DFT results

We ran r²SCAN on O-site N near the a-SiO2/a-InGaZnO4 interface (1.3 Å deep in a-InGaZnO4, measured from interface 1) (remark: one site in one model; the glass itself may hold the carrier; includes a wider rearrangement of the stack; a lower state of another sort isn't counted; an unsure charge correction; its depth differs with its charge; the same calculation in HSE06 missed its lab check) and found that its transition level above valence band of amorphous InGaZnO4 (+5/+3) is 0.91 eV.